Computed values

With r²SCAN, we obtain for Zn₇Ba₃O₁₀ (space group Cmc2₁, orthorhombic) a theoretical bandgap energy of 2.3 eV.
With r²SCAN, we obtain for a (0 0 1)-oriented surface of BeGeP₂ (space group Pmma, orthorhombic) a γ_surf of 1.0 J/m².
With r²SCAN, we obtain for L21 AlTaFe₂ a shear modulus G of 162 GPa and a Young's modulus of 397 GPa.
Calculations on ThSr₅K₃F₁₇ (space group Pm, monoclinic) with r²SCAN yield a formation energy per atom of -4.0 eV/atom.
Calculations on a (3 1 -1)-oriented surface of Bi₂O₅ (space group C2/c, monoclinic) with r²SCAN+rVV10 yield a γ_surf of 0.6 J/m².
With HSE, we obtain for LuVNi2SnGe (space group P-4m2) a largest local moment of 1.67 μ_B and a μ_0M_s of 0.05 T.
With r²SCAN+U, we obtain for FeCsO₄ (space group Pnma, orthorhombic) a bulk modulus of 17 GPa.
Calculations on ZnAg₂SiTe₄ (space group I-42m, tetragonal) (temperature: 600, bands: hse06, carriers: electrons, doping: 19) with strained cells' stresses (r²SCAN) yield a longitudinal elastic constant supplied to AMSET of 69 GPa.
Calculations on Al₆As₄O₁₅ (space group C222₁, orthorhombic) with r²SCAN yield a formation energy per atom of -2.5 eV/atom.
With Boltzmann equation in r²SCAN, we obtain for Mg₁₁Ba₂Tl₂Sb₂F₃₄ (space group P-1, triclinic) a fraction of the phonon thermal conductivity carried by interband tunneling at 300 K (r2SCAN BTE) of 73.00 %, a max/min LTC anisotropy at 300 K (DFT-r2SCAN + BTE) of 1.37, a lowest directional κ_L at 300 K (r2SCAN, phonon BTE) of 0.82 W/m-K, a mean relative phonon linewidth at 300 K (r2SCAN) of 6.8 % and an average lattice thermal conductivity at 300 K from the Boltzmann transport equation with r2SCAN of 0.98 W/m-K.
Calculations on ordered Mg₀.₅Hg₀.₅O (space group R-3m, rhombohedral) with HSE yield an atomic volume of 13 Å^3/atom.
With HSE, we obtain for NaCl-type CdS a theoretical minimum direct band gap of 2.77 eV. As measured, CdS (wurtzite, P63mc) has a band gap of 2.42 eV (at Γ).
Calculations on Al₃Y₆LiS₁₄ (space group P3, trigonal) with r²SCAN+rVV10 yield a bulk modulus of 69 GPa.
With r²SCAN, we obtain for Be₃Ni₂B (space group R-3m, rhombohedral) an atomic volume of 8 Å^3/atom.
With r²SCAN, we obtain for the (011) surface of Cs3InSb2 (space group C2/m) a γ_surf of 0.2 J/m².
Calculations on Ga₃Pt₁₂Sb (space group P4/mmm, tetragonal) with r²SCAN yield a plasma frequency anisotropy ω_p,mid/ω_p,max along the principal axes of 1, a planar-surface α_s of 41 %, a daylight transmittance at a film thickness of 200 nm of 0.00 %, a LSPR quality factor −ε′/ε″ (λ = 555 nm) of 0.00, a R(555 nm) of 61 % and a reflectance difference between polarizations at 555 nm of 4 points.
Calculations on SnBiLiS₄ (space group P4/nnc, tetragonal) with r²SCAN+rVV10 yield a total magnetic moment per atom of 0.0 Bohr magnetons per atom.
Calculations on a (1 1 1)-oriented surface of Co₂ZnO₄ (space group P2/m, monoclinic) (no spin) with r²SCAN yield a γ_surf of 1.1 J/m².
With r²SCAN, we obtain for Hf₃Ag₄S₈ (space group P2₁3, cubic) a crystal density of 6.21 g cm⁻³, an E_hull (compound itself excluded from the hull) of 9 meV/atom and a cohesive energy E_c of 4.74 eV/atom.
Calculations on ScBeAsS (space group P3m1) (temperature: 300, grain: 20) with r²SCAN+rVV10 yield a κ_ph ∥ c (300 K, BTE, r2SCAN) of 16.98 W/m-K.
With HSE, we obtain for LaYCS (space group R3m) a formation energy per atom of -1.3 eV/atom.
Calculations on marcasite-type FeP₂ (space group Pnnm, orthorhombic) with r²SCAN yield an ω_max(Γ) without LO-TO splitting of 497 cm^-1, an IR intensity ratio I_max/ΣI of 45 %, an IR intensity of the strongest mode of 1527 km/mol per formula unit, a ΣI_IR/V (all modes) of 89.63 km/mol per Å³ and a ν (strongest IR line) of 319 cm^-1.
Calculations on Ba6Hf5TaO17N (space group Pmmm) with r²SCAN yield a total magnetic moment per atom of 0.0 Bohr magnetons per atom.
With r²SCAN, we obtain for Ga₄CdON₄ (space group Imm2, orthorhombic) (no spin) a crystal density of 6.31 g cm⁻³ and a cohesive energy E_c of 4.14 eV/atom.
Calculations on V₃Hf₂TlO₁₂ (space group R-3c, rhombohedral) (temperature: 300) with Boltzmann equation in r²SCAN yield a mean relative phonon linewidth at 300 K (r2SCAN) of 14.4 %.
Calculations on HfS3 (space group P21/m) (temperature: 300) with HSE06+D3 yield a c-axis lattice thermal conductivity at 300 K from the Boltzmann transport equation with HSE06 of 2.34 W/m-K.
With r²SCAN, we obtain for purple plague (Al₂Au) a formation energy per atom of -0.5 eV/atom. In the lab, it shows a formation enthalpy of -30.2 kcal/mol (298 K).
Calculations on AuTa3O8 (space group P-1) with r²SCAN yield a crystal density of 8.50 g cm⁻³ and a cohesive energy E_c of 6.83 eV/atom.
With r²SCAN, we obtain for Ga₃In₂O₆N (space group P6₃mc, hexagonal) an atomic volume of 12 Å^3/atom.
Calculations on a (10-11)-oriented surface of Al₂CaSb₂ (space group R-3m, rhombohedral) with r²SCAN+rVV10 yield a γ_surf of 0.8 J/m².
With r²SCAN, we obtain for tetragonal Ta₂Bi₂SrO₉ a crystal density of 8.93 g cm⁻³, an E_hull (compound itself excluded from the hull) of 21 meV/atom and a cohesive energy E_c of 6.00 eV/atom. In experiments on Ta2Bi2SrO9 (orthorhombic layered perovskite, Cmc21), the density is 8.785 g/cm³ (theoretical density from lattice constants).
With G0W0 with spin-orbit coupling, we obtain for Ga₂GeSe (space group I-42d, tetragonal) a theoretical bandgap energy of 1.1 eV.